Computed values

amorphous HfO₂ on an amorphous In₃GaZn₂O₈ substrate, O vacancy (charge +2; 0.1 Å into the amorphous HfO2 from the interface; nearest its centre are O at 1.0 Å, Hf at 2.2 Å and Hf at 2.3 Å) in a stack
functional: PBEsol on HSE06 geometries
remark: atoms' shifts narrowly missed their lab check; one small model of the interface; includes a wider rearrangement of the stack; atoms move off their sites
initial-state shift in the 1s binding energy of one oxygen atom caused by the defect centered 1.0 Å away: 0.65 eV
initial-state shift in the 4f binding energy of one hafnium atom caused by the defect centered 2.2 Å away: 0.35 eV
initial-state shift in the 4f binding energy of one hafnium atom caused by the defect centered 2.3 Å away: 0.03 eV
initial-state shift in the 2p binding energy of one zinc atom caused by the defect centered 2.4 Å away: 1.27 eV
initial-state shift in the 2p binding energy of one zinc atom caused by the defect centered 2.6 Å away: 0.24 eV
initial-state shift in the 1s binding energy of one oxygen atom caused by the defect centered 2.7 Å away: 0.24 eV

SiO₂/Si₀.₅Ge₀.₅(001) strained to Si, O vacancy (charge 0; 2.7 Å into the amorphous SiO2 from the interface; nearest its centre are Si at 1.2 Å, Si at 1.5 Å and O at 2.1 Å) in a stack
functional: PBEsol on HSE06 geometries
remark: atoms' shifts narrowly missed their lab check; one small model of the interface; the alloy is an ordered stand-in
defect-induced O 1s XPS binding energy shift in the initial-state approximation for the one atom of the higher-valued of 2 types located 2.5 Å from the center of the defect: 0.01 eV
initial-state shift in the 1s binding energy of one oxygen atom caused by the defect centered 2.6 Å away: -0.04 eV
initial-state shift in the 1s binding energy of one oxygen atom caused by the defect centered 3.2 Å away: 0.06 eV
initial-state shift in the 2p binding energy of one silicon atom caused by the defect centered 3.4 Å away: 0.12 eV
initial-state shift in the 2p binding energy of one silicon atom caused by the defect centered 3.7 Å away: 0.05 eV
initial-state shift in the 1s binding energy of one oxygen atom caused by the defect centered 3.7 Å away: 0.01 eV

amorphous ZrO₂ on an amorphous Al₂O₃ substrate, O vacancy (charge +1; spin moment 1 μB; 1.8 Å into the amorphous ZrO2 from the interface; nearest its centre are O at 2.0 Å, Zr at 2.2 Å and O at 2.3 Å) in a stack
functional: PBEsol on HSE06 geometries
remark: atoms' shifts narrowly missed their lab check; one small model of the interface
initial-state contribution to the defect-induced O 1s binding-energy shift ΔE_B of an individual atom 3.2 Å from the defect center (algebraically lower of 2 distinct shifts at that distance): 0.05 eV
defect-induced O 1s XPS binding energy shift in the initial-state approximation for the one atom of the higher-valued of 2 types located 3.2 Å from the center of the defect: 0.12 eV
initial-state shift in the 3d binding energy of one zirconium atom caused by the defect centered 3.4 Å away: 0.15 eV
initial-state shift in the 3d binding energy of one zirconium atom caused by the defect centered 3.5 Å away: 0.20 eV
initial-state shift in the 2p binding energy of one aluminum atom caused by the defect centered 3.6 Å away: 0.40 eV

SiO₂/Si(001), O dangling bond (backed by one Si) with added OH (charge 0; 3.0 Å into the amorphous SiO2 from the interface; nearest its centre are O at 0.5 Å, H at 0.9 Å and O at 1.1 Å) in a stack
functional: PBEsol on HSE06 geometries
remark: atoms' shifts narrowly missed their lab check; one small model of the interface
initial-state shift in the 1s binding energy of one oxygen atom caused by the defect centered 1.1 Å away: 1.45 eV
initial-state shift in the 2p binding energy of one silicon atom caused by the defect centered 2.2 Å away: 0.17 eV
initial-state shift in the 1s binding energy of one oxygen atom caused by the defect centered 2.7 Å away: 0.11 eV
initial-state shift in the 1s binding energy of one oxygen atom caused by the defect centered 2.8 Å away: -0.26 eV
initial-state shift in the 1s binding energy of one oxygen atom caused by the defect centered 3.0 Å away: 0.09 eV
initial-state contribution to the defect-induced O 1s binding-energy shift ΔE_B of an individual atom 3.1 Å from the defect center (algebraically lower of 2 distinct shifts at that distance): -0.08 eV

amorphous Al2O3 on amorphous InGaZnO4, C on O's site with added H (charge +7; 2.8 Å into the amorphous InGaZnO4 from the interface; nearest its centre are O at 1.7 Å, O at 1.7 Å and H at 1.8 Å) in a stack
functional: PBEsol on HSE06 geometries
remark: atoms' shifts narrowly missed their lab check; one small model of the interface; includes a wider rearrangement of the stack; an unsure alignment; atoms move off their sites
defect-induced O 1s XPS binding energy shift in the initial-state approximation for the one atom of the higher-valued of 2 types located 3.4 Å from the center of the defect: 1.84 eV
initial-state shift in the 2p binding energy of one zinc atom caused by the defect centered 3.5 Å away: 0.55 eV
initial-state shift in the 1s binding energy of one oxygen atom caused by the defect centered 4.0 Å away: 1.02 eV
initial-state shift in the 3d binding energy of one indium atom caused by the defect centered 4.1 Å away: 0.76 eV
initial-state shift in the 1s binding energy of one oxygen atom caused by the defect centered 4.3 Å away: 0.54 eV